{"formula": "orthorhombic Au7ZnIn2Sb2", "sg": "Fmmm", "case": "Ni substitutional on Au (NiAu) (6-fold site), substitution level 1/14", "xc": "r²SCAN", "D(E) averaged from about 0.4 eV below to about 0.4 eV above EF [states/eV per atom]": 0.353}
{"formula": "Ti2Ta2Ru3Cu", "sg": "R3m", "case": "neutral Ti vacancy (next to 3 Cu and 5 Ru), 32-atom cell", "xc": "HISS", "D(E) averaged from about 0.4 eV below to about 0.4 eV above EF [states/eV per atom]": 0.266}
{"formula": "TiPtSe3Te", "sg": "Cm", "xc": "rVV10", "remark": "doubtful: it relaxed to a cell whose proportions differ from the given one's by over 8%", "D(E) averaged from about 0.4 eV below to about 0.4 eV above EF [states/eV per atom]": 0.323}
{"formula": "tetragonal BaTi4O6", "sg": "P4/mmm", "case": "Bi substitutional on Ti (BiTi) (4-fold site), substitution level 1/12", "xc": "LDA", "D(E) averaged from about 0.4 eV below to about 0.4 eV above EF [states/eV per atom]": 0.438}
{"formula": "tetragonal LaSnBi2", "sg": "P4/mmm", "case": "neutral Bi-on-Sn antisite (BiSn), 32-atom simulation cell", "xc": "r²SCAN", "D(E) averaged from about 0.4 eV below to about 0.4 eV above EF [states/eV per atom]": 0.588}
{"formula": "rhombohedral FeZnSn2O6", "sg": "R3", "case": "neutral Fe vacancy defect (VFe), 40-atom simulation cell", "xc": "HSE06", "D(E) averaged from about 0.4 eV below to about 0.4 eV above EF [states/eV per atom]": 0.105, "degree of spin polarisation around EF [%]": -99.20, "M_tot per cell [μB]": 14, "maximum atom-resolved spin moment [μB]": 3.981}
{"formula": "rhombohedral VSnO2", "sg": "R-3m", "case": "Pb substitutional on Sn (Pb_Sn), 25% Pb-doped", "xc": "PBEsol", "D(E) averaged from about 0.4 eV below to about 0.4 eV above EF [states/eV per atom]": 0.723, "degree of spin polarisation around EF [%]": 85.01, "M_tot per cell [μB]": 7.222, "maximum atom-resolved spin moment [μB]": 1.495}
{"formula": "monoclinic Ca4LaY3Ir4Zn4", "sg": "C2", "xc": "r2SCAN+SOC", "D(E) averaged from about 0.4 eV below to about 0.4 eV above EF [states/eV per atom]": 0.606}
{"formula": "monoclinic SrMg11Ni", "sg": "C2/m", "case": "neutral Ni vacancy defect (VNi), 52-atom simulation cell", "xc": "r²SCAN", "D(E) averaged from about 0.4 eV below to about 0.4 eV above EF [states/eV per atom]": 0.509}
{"formula": "SrScPd2Al", "sg": "I-4m2", "case": "Ga substituting for Al, 1 in 5", "xc": "r²SCAN", "D(E) averaged from about 0.4 eV below to about 0.4 eV above EF [states/eV per atom]": 0.677}
{"formula": "cubic K2HfTaO6", "sg": "Fm-3m", "case": "Cs substitutional on K (CsK), substitution level 1/8", "xc": "HSE06", "D(E) averaged from about 0.4 eV below to about 0.4 eV above EF [states/eV per atom]": 0.430}
{"formula": "rhombohedral ordered Ta0.75Nb0.25C", "sg": "R-3m", "case": "Ti substitutional on Ta (TiTa) (site 3 of 3), 16.7% Ti-doped", "xc": "r2SCAN+SOC", "D(E) averaged from about 0.4 eV below to about 0.4 eV above EF [states/eV per atom]": 0.306}
{"formula": "orthorhombic HfZr11Al12", "sg": "Imm2", "xc": "LDA", "D(E) averaged from about 0.4 eV below to about 0.4 eV above EF [states/eV per atom]": 0.831}
{"formula": "trigonal Y2Rh3PdIn2", "sg": "P3m1", "xc": "PBEsol", "D(E) averaged from about 0.4 eV below to about 0.4 eV above EF [states/eV per atom]": 0.625}
{"formula": "trigonal Mg3IrZn8", "sg": "P3m1", "case": "neutral Zn-on-Mg antisite (ZnMg) (next to 1 Ir, 3 Mg and 12 Zn), 36-atom simulation cell", "xc": "HSE06", "D(E) averaged from about 0.4 eV below to about 0.4 eV above EF [states/eV per atom]": 0.229}
{"formula": "trigonal ZnC", "sg": "P-3m1", "case": "Si substitutional on C (SiC), substitution level 1/18", "xc": "rVV10", "D(E) averaged from about 0.4 eV below to about 0.4 eV above EF [states/eV per atom]": 0.160}